Computed values

r²SCAN with HSE06 band edges run on VGe2/Ge(110) interface finished: electron injection barrier = 0.68 eV, hole injection barrier = -0.03 eV
r²SCAN with HSE06 band edges run on ZrNi2Si2 on SiGe(001) (remark: this method failed its lab check) finished: electron injection barrier = 0.69 eV, hole injection barrier = 0.35 eV
r²SCAN+rVV10 with HSE06 band edges run on 1L-MoSSe (Se side down)/VSe2 interface (remark: this method failed a lab check: a barrier's change between two contacts, against spectra) finished: electron injection barrier = 1.427 eV, hole injection barrier = 0.52 eV
r²SCAN with HSE06 band edges run on TiSi2/Si(001) interface, with W segregated at the interface (remark: this method failed its lab check) finished: electron injection barrier = 0.46 eV, hole injection barrier = 0.66 eV